| Compound | Method | Remark | Result |
|---|---|---|---|
| non-crystalline TiMgB (atomic ratio Ti:Mg:B = 33:32:35) | r2SCAN | a learned potential made the glass | density 3.085 g/cm3; ⟨CN⟩ 11.3; average bond distance 2.697 angstrom; energy of formation ΔEf -0.173 eV per atom |
| glassy Sn–In–W–O (26.5 at.% Sn, 4 at.% In, 2.6 at.% W and 66.9 at.% O) | r2SCAN with HSE06's shift | a learned potential made the glass | calculated Tauc band gap 2.67 eV; n (λ = 633 nm) 2.084 |
| glassy Al–Mg–Hf–O (14.6 at.% Al, 14.6 at.% Mg, 11.4 at.% Hf and 59.3 at.% O) | r2SCAN with HSE06's shift | a learned potential made the glass | calculated Tauc band gap 5.75 eV; n (λ = 633 nm) 1.814 |
| amorphous Ta45Zr36Ti19 oxide | r2SCAN with HSE06's shift | a learned potential made the glass | calculated Tauc band gap 4.42 eV; n (λ = 633 nm) 2.194 |
| glassy Zr–Mg–O–N (23.2 at.% Zr, 20.6 at.% Mg, 34.9 at.% O and 21.4 at.% N) | r2SCAN | a learned potential made the glass | static dielectric constant ε0 22.1 |
| glassy AsTe (atomic ratio As:Te = 42:58) | a learned potential | - | density 5.435 g/cm3; atomic density 31.03 atoms/nm³; ⟨r⟩ 2.59 |
| amorphous Zr32Si17Te51 oxide | r2SCAN | a learned potential made the glass | static dielectric constant ε0 14.9 |
| glassy La–Ta–Zr–O (18.9 at.% La, 8.4 at.% Ta, 7.7 at.% Zr and 64.9 at.% O) | r2SCAN | a learned potential made the glass | static dielectric constant ε0 23.3 |
| glassy Hf–Al–O–N (28.5 at.% Hf, 8.5 at.% Al, 49.8 at.% O and 13.2 at.% N) | r2SCAN | a learned potential made the glass | static dielectric constant ε0 19.8 |
| glassy B–Ca–O (24.2 at.% B, 19.8 at.% Ca and 56 at.% O) | r2SCAN with HSE06's shift | a learned potential made the glass | calculated Tauc band gap 6.74 eV; n (λ = 633 nm) 1.649 |
| glassy Hf–Sc–O–N (25.3 at.% Hf, 12.5 at.% Sc, 47.9 at.% O and 14.3 at.% N) | r2SCAN with HSE06's shift | a learned potential made the glass | calculated Tauc band gap 3.83 eV; n (λ = 633 nm) 2.260 |
| amorphous Hf62Si27Zr11 oxide | r2SCAN | a learned potential made the glass | static dielectric constant ε0 14.2 |